First-principles data

## tetragonal Ge2 Ru2 Sr1 Y1 in P4mm
LAK results
E$_{form}$: -0.59 eV atom⁻¹

## tetragonal Ga2 Sb1 Se1 in P4/mmm
PBEsol results
remark: doubtful
mean carrier speed at the Fermi energy: 9.249 10⁵ m/s